Simulation summary

- ZnAg₄Sr (space group P6̄m2, #187): SevenNet-0 (machine-learned potential) energy of formation -0.2 eV per atom
- RhIr₃Nb₄ (space group Pmmm, #47): SCAN+rVV10 (remark: doubtful: it includes the strain energy of another functional's geometry) energy of formation -0.6 eV per atom
- MoCs₄S₄ (space group P4̄3m, #215): MACE-MPA-0 (machine-learned potential) shear modulus (Hill average) 8.11 GPa, Young's modulus (Hill average) 20.10 GPa, elastic constant C11 23.61 GPa, elastic constant C12 7.49 GPa, elastic constant C44 8.14 GPa, Poisson's ratio (Hill average) 0.240
- Ni₂Pt₅Co₂Pd (space group P2/m, #10), +1% uniaxial deformation along [100]: PET-OMat-S (machine-learned potential) volume 14 Å³ per atom
- CrP2Se6 (space group R3), +3% biaxial strain in the (0001) plane, other dimensions held: r2SCAN+rVV10 mean distance to the nearest neighbour 2.243 Å, shortest distance from P to its first shell of neighbours 2.181 Å, longest distance from P to its first shell of neighbours 2.215 Å
- CrBiCl₆ (space group C2, #5): MGGAC net moment 0.4 μB per atom
- TiNi5 (space group C2/m): PET-OMat-S (machine-learned potential) bulk modulus 191 GPa
- BiSbO₄ (space group I4₁/amd, #141), cell parameters taken from BiVO₄: r²SCAN elastic constant C13 144.2 GPa, elastic constant C33 346.7 GPa, elastic constant C44 27.25 GPa, Poisson's ratio (Hill average) 0.427, longitudinal speed of sound in a polycrystal 5.482 km/s, transverse speed of sound in a polycrystal 1.958 km/s
- ReCs₂F₆ (space group P3̄m1, #164): r²SCAN onset of strong absorption (10 per μm) 6.390 eV, reflectance at 589 nm 5.486 %, refractive index at 589 nm 1.612, extinction coefficient at 589 nm 0.000, refractive index at 193 nm 2.195, extinction coefficient at 193 nm 0.180
- InAlB₈P₆Sb₄ (space group Pm, #6), +1% uniaxial deformation along [010]: GGA-PBEsol energy relative to the unstrained cell 0.896 meV/atom, uniaxial stress, positive in tension 1.935 GPa
- InAlAs2 (space group P3m1), -3% biaxial strain in the (11-20) plane, other dimensions held: r²SCAN calculated band gap 1.3 eV
- SnAgFrCl₂F₄ (space group C2, #5), +1.6% (001) biaxial strain: HSE mean electron mass 0.58 electron masses
- Cd₄Ni₂Pt (space group R3̄m, #166): GGA-PBEsol density of states within about 0.2 eV of the Fermi level 0.434 states/eV per atom
- Mg3Lu4Ga (space group P4/mmm), on the lattice of Mg3Y4Ga: r2SCAN-L density of states within about 0.2 eV of the Fermi level 0.795 states/eV per atom
- Ni₂Fe₇ (space group P3̄m1, #164), +3.6% (0001) biaxial strain: MEAM (force field) volume 12 Å³ per atom
- Sn₃Cu₇Co₂ (space group Imm2, #44): LDA density of states within about 0.4 eV of the Fermi level 0.600 states/eV per atom, largest spin moment on one atom 0.000 μB